| Formula | Space group | Case | Method | Remark | Result |
|---|---|---|---|---|---|
| α-Al2O3 | - | magnesium-chlorine pair (Mg_Al–Cl_O) | HSE06 | the host may rearrange around Cl_O(-1) | binding energy E_b (isolated defects minus complex) for Fermi level at the conduction band minimum 0.14 eV |
| MnFe3Si4 (manganese iron silicide) | R3, #146 | (01-12)-oriented surface, half a layer of Si termination above FeSi | r2SCAN | - | work function Φ 4.62 eV |
| Fe3GeTe2 | P6_3/mmc, #194 | - | r2SCAN+rVV10 | - | formation energy -0.08 eV per atom |
| chalcopyrite BeSiAs2 | I-42d, #122 | arsenic on the silicon site (As_Si) | HSE06 | - | transition level ε(0/+) measured from the VBM 1.18 eV; transition level ε(0/+) measured down from the CBM 0.48 eV; transition level ε(-/0) measured from the VBM 1.60 eV; transition level ε(-/0) measured down from the CBM 0.06 eV |